Simulation summary

According to DFT-r2SCAN, W substituting for Sc at the Σ5 (210)[001] symmetric tilt grain boundary in L12 Al3Sc (substituting on the most compressed Sc site, one solute atom per 1.12 nm²) (remark: not checked against measurements) has an impurity segregation energy with respect to a substitutional lattice site in bulk Al3Sc (negative if bound) of -0.43 eV.